* C12 Ge2 Pb1 Si9 [P3m1, No. 156]: PET-MAD-S 1.6 (machine-learned potential) K_0 199 GPa
* B1 silver bromide: PET-OMAD-S (machine-learned potential) K_0 51 GPa [experiment: bulk modulus 40.7 GPa (298 K, adiabatic)]